First-principles data

## Sr3AsI3 in I4_132
r²SCAN results
compression modulus: 19 GPa

## RbZnHTe in P2_1/m
r2SCAN+rVV10 results
compression modulus: 15 GPa

## kirchhoffite (CsSi2BO6)
r²SCAN results
compression modulus: 94 GPa

## Be3Al2P4 in I-42m
r²SCAN results
compression modulus: 93 GPa

## GdAg12Cd5AlSn5Te12Se12 in C2
r2SCAN+rVV10 results
compression modulus: 43 GPa

## NaLaMgTeO6 in Pc
r²SCAN results
compression modulus: 133 GPa

## Zn3MoN4 in Pbca
r²SCAN results
compression modulus: 158 GPa

## SmPaO4 in R-3m
r²SCAN results
compression modulus: 200 GPa

## Dy12Ti2Si10O41 in C2/m
r²SCAN results
compression modulus: 143 GPa

## CaMnSi in P4/nmm
r²SCAN results
compression modulus: 58 GPa

## In4Se5S in Imma
r2SCAN+rVV10 results
compression modulus: 49 GPa

## LuV31C31H in C2/m
r²SCAN results
compression modulus: 295 GPa

## PbCd2S3 in P-3m1
r²SCAN results
compression modulus: 73 GPa

## Al4Ge3Sb4SiO24 in Cmm2
r2SCAN+rVV10 results
compression modulus: 244 GPa

## MgCdZn2Se4 in R3m
r2SCAN+rVV10 results
compression modulus: 59 GPa

## NiPd3 in P4/nmm
r²SCAN results
compression modulus: 189 GPa